Simulation summary

Calculations on ordered Mg₀.₈Zn₀.₂O (space group I4/mmm) with rigid-ion Morse (force field) yield a lowest zone-centre optic mode frequency (negative when imaginary) of 127.5 cm-1.
With GGA-PBEsol, we obtain for zincblende Si₀.₅Ge₀.₅ (sheared by +1.2% between the [001] and [110] axes) a lowest zone-centre optic mode frequency (negative when imaginary) of 404.1 cm-1, an average lattice thermal conductivity at 300 K of 109.7 W/m·K and an average lattice thermal conductivity of the isotopically pure crystal at 300 K of 150.2 W/m·K.
With GGA-PBEsol, we obtain for Ca1 Mn1 Pt1 Si2 (space group I-4m2) a lowest zone-centre optic mode frequency (negative when imaginary) of 156.6 cm-1.
With GGA-PBEsol, we obtain for As1 In2 N1 (space group R3m) a lowest zone-centre optic mode frequency (negative when imaginary) of 50.94 cm-1.
With GGA-PBEsol, we obtain for KNaCdTe2 (space group I-4m2) a lowest zone-centre optic mode frequency (negative when imaginary) of 50.50 cm-1.
Calculations on CaAgCu (space group P4/nmm) with GGA-PBEsol yield a lowest zone-centre optic mode frequency (negative when imaginary) of 96.02 cm-1, an ab-plane electron-phonon resistivity at 300 K of 6.667 micro-ohm cm, a phonon contribution to the c-axis resistivity at 300 K of 16.13 micro-ohm cm, a λe-ph of 0.147 and an electronic mean free path at T = 300 K of 21.86 nm.
With GGA-PBEsol, we obtain for Ni2 Pt2 W1 (space group C2/m) a lowest zone-centre optic mode frequency (negative when imaginary) of 128.3 cm-1.
With HSE06+D3(BJ), we obtain for Te2 Zr1 (space group R-3m) ((0001) in-plane biaxial strain of +1%, no out-of-plane cell relaxation) a lowest zone-centre optic mode frequency (negative when imaginary) of 104.9 cm-1.